{"formula": "Ti₆IrCu", "sg": "P4mm", "xc": "DFT-r2SCAN", "formation energy from the elements [eV/atom]": -0.29}
{"formula": "Cs2FeVS4", "sg": "F222", "xc": "r²SCAN+rVV10", "formation energy from the elements [eV/atom]": -0.95}
{"formula": "Nb₂WO₅I₆(100) surface", "sg": "C2", "xc": "r²SCAN+D4", "surface formation energy [J/m²]": 0.10}
{"formula": "YSi2N3", "sg": "Cmc21", "xc": "the learned potential PET-MAD, at its own relaxed structure and not DFT's", "equilibrium volume predicted by a machine-learned interatomic potential [Å³/atom]": 12.82, "MLIP formation energy (MLIP-relaxed structures) [eV/atom]": -1.141, "formation energy with respect to competing phases, with relaxations and energies from the same ML interatomic potential [meV per atom]": 310}
{"formula": "K₃Mn₅Al₂TiO₁₆", "sg": "P1̄", "xc": "DFT-HSE06", "calculated Eg [eV]": 1.78}
{"formula": "BiNi₂TiO₆", "sg": "C2", "xc": "r²SCAN+U+rVV10", "crystal density [g/cm³]": 6.44, "signed distance to the hull of all other phases (positive above) [meV per atom]": 135}
{"formula": "BaAl₃Ge", "sg": "I4mm", "xc": "DFT-r2SCAN", "formation energy from the elements [eV/atom]": -0.33}
{"formula": "ordered In₀.₅Ga₁.₅Se₃", "sg": "Pc", "xc": "r²SCAN+rVV10", "formation energy from the elements [eV/atom]": -0.68}